{"compound": "interstitial-type O defect near the boundary of non-crystalline HfO2 on non-crystalline InGaZn4O7", "system": "0.3 Å into the amorphous HfO2 from interface 2, bonded to 1 O at charge +2, bonded to 1 Hf + 1 In + 1 Zn at charge -2, Fermi level at the VBM of amorphous InGaZn4O7, against O2 molecules", "method": "r2SCAN", "remark": "one site in one model; includes a wider rearrangement of the stack; its depth differs with its charge; not checked against measurements", "ΔEf, charge state +1 [eV]": -0.06}
{"compound": "initially bare GaAs(110), after adsorbing 8.9 HBr per nm²", "system": "reaction HBr(g) → HBr(surface, split or whole), 1.35 nm² cell", "method": "RPBE//r²SCAN+rVV10", "remark": "r2SCAN+rVV10 missed its lab check on metals; a rebuilt layer, which a real surface needn't reach", "average reaction energy from zero to this coverage [eV]": -0.57, "mean energy of reaction for raising the coverage from 6.7 per nm² to this value [eV]": -0.50}
{"compound": "3C-SiC", "space_group": "F-43m", "system": "Ga on Si's site, net spin 1 μB at charge 0 and 0 μB at charge -1", "method": "HISS", "configuration coordinate displacement ΔQ for the 0/-1 transition [amu^½ Å]": 1.22, "max. atomic displacement, 0/-1 [Å]": 0.12}
{"compound": "CH3/Br-covered γ-TiAl(110) (Al-terminated, 7.3 Br/nm²)", "system": "slab cell with a surface area of 1.37 nm²", "method": "optB88-vdW//rev-vdW-DF2", "remark": "the same calculation in rev-vdW-DF2 missed its lab check on clean surfaces; the surface itself rearranges; an adsorbed state may be short-lived; the layer has a lower arrangement that the search missed; may include a further rebuilding of the surface", "surface binding energy of the adsorbate, Eb (negative if bound) [eV]": -2.34}
{"compound": "cyclo[CH2CH2CH2CH2CH2CH2] adsorbed on Si/Ti-terminated C54-TiSi2(131) (axes a < b < c)", "method": "detailed balance with unit sticking on rev-vdW-DF2", "remark": "this method missed its lab check on binding energies", "common logarithm of the desorption rate coefficient k_des in s⁻¹ at 200 °C": 7.7, "common logarithm of the desorption rate coefficient k_des in s⁻¹ at 300 °C": 9.0, "common logarithm of the desorption rate coefficient k_des in s⁻¹ at 400 °C": 10.0}
{"compound": "RuO2(110) surface, no adsorbates or surface termination groups", "system": "reaction WF6 → WF5* + F* (dissociative adsorption), in-plane supercell area 1.18 nm²", "method": "RPBE//r²SCAN+rVV10", "remark": "not checked against measurements; its electronic state is in doubt; r2SCAN+rVV10's magnetism here may be an artefact", "adsorption energy before reaction (negative if bound) [eV]": 0.21, "product energy referenced to the separated reactants [eV]": -0.54, "energy of the product at the best site found, relative to the separated reactants [eV]": -0.69}
{"compound": "bare Pd(111)", "system": "reaction Ti(NMe2)4 → Ti(NMe2)3* + NMe2* (dissociative adsorption), 1.05 nm² cell", "method": "RPBE//r²SCAN+rVV10", "remark": "not checked against measurements; its electronic state is in doubt", "adsorption energy before reaction (negative if bound) [eV]": 0.95, "product energy referenced to the separated reactants [eV]": 1.72, "energy of the product at the best site found, relative to the separated reactants [eV]": 1.18}
{"compound": "gas-phase reaction of Ru(CH2CHCH2)2 with HCl giving the oxidative-addition product RuH(CH2CHCH2)2Cl", "method": "ωB97X-D3(BJ)", "remark": "a species has a lower, rearranged form", "molar reaction entropy ΔrS at T = 298 K and p = 1 bar [J/(mol K)]": -146.0, "zero-point vibrational energy contribution to the heat of reaction [kJ/mol]": 17.2}